Simulation summary

With DFT-PBEsol, we obtain for the neutral V$_\text{Sn}$ defect (site 3 of 3) in ordered Sn$_{0.25}$Si$_{0.25}$Ge$_{0.5}$ (P3m1) (36-atom cell) (remark: doubtful) a total spin magnetic moment of the cell of 0.377 μ_B and a maximum spin magnetic moment on a single atom of 0.021 μ_B.

Calculations on Ag substituting for Pd in MnP-type PdSi (Pnma) (1 in 16) with DFT-PBEsol yield a substitutional energy of 1.97 eV.

Calculations on the neutral Ru$_\text{W}$ defect in WRu (P$\bar{6}$m2) (36-atom cell) with DFT-r2SCAN yield a DOS within ~0.4 eV of E$_F$ of 0.801 states/eV per atom.

Calculations on a (010)-oriented VMoGe$_4$ surface (P2$_1$/m) (5.2 Å film) with DFT-PBEsol yield a workfunction of 4.62 eV.

Calculations on the (11-20) surface of PtAu (P-6m2) (9.7 Å film) with DFT (LDA) yield a specific surface energy of 2.16 J/m2.

With rev-vdW-DF2, we obtain for a 2D sheet of hexagonal gallium(II) sulfide (1 layer) an electron affinity (EA) of 3.98 eV.

With DFT-HSE06, we obtain for ZrTiP2Cl2 (Pm) a calculated band gap of 2.19 eV.

Calculations on WTiO$_4$ (I$\bar{4}$m2) with DFT-PBEsol (remark: doubtful: it includes the strain energy of another functional's geometry) yield an E$_f$ of -2.49 eV/atom.

Calculations on In2SeS (Cm) with r2SCAN+D3(BJ)-ATM yield a calculated band gap of 0.89 eV.

With DFT-PBE, we obtain for the Bi$_\text{Si}$ defect (next to 3 Si and 1 Sn) in ordered Sn$_{0.125}$Si$_{0.875}$ (P$\bar{4}$3m) (1 in 28) a cell parameter a of 5.652 Å, a mean dopant-site bond length (CN = 4) of 2.734 Å and a lattice volume change on a per-atom basis of 2.179 %.

Calculations on a (11$\bar{2}$0)-oriented ordered LiTa$_{0.5}$Nb$_{0.5}$O$_3$ surface (R$\bar{3}$) (5.2 Å film) with HSE06@PBE (remark: doubtful: the cells may differ in a second way, such as a distortion that only some of them made, so their differences needn't come from the stated change) yield an electron affinity (EA) of 2.28 eV.

With PBE+D3(BJ), we obtain for the Te$_\text{S}$ defect (site 1 of 5) in Sn$_3$S$_5$Se (P3m1) (1 in 20) a calculated max. energy gap near E$_F$ of 0.737 eV and a calculated energy gap between occupied and unoccupied states of 0.737 eV.

With DFT-PBEsol, we obtain for a (001) film of In (about 7 Å thick) a workfunction of 4.17 eV.

Calculations on ordered NaTa$_{0.5}$Nb$_{0.5}$O$_3$ (R3) with WC yield a calculated max. energy gap near E$_F$ of 2.617 eV and a calculated energy gap between occupied and unoccupied states of 2.617 eV.

With PET-MAD-S 1.6 (machine-learned potential), we obtain for a (111)-oriented gold surface (21.2 Å film) a specific surface energy of 0.83 J/m2. Measurements on Au (Fm-3m) find a mean surface energy of 1.4 J/m² (solid-vapor).

Calculations on a 2D sheet of ordered GaTe$_{0.5}$Se$_{0.5}$ (P$\bar{3}$m1) (1 layer) with LAK (remark: doubtful) yield an IP of 5.23 eV.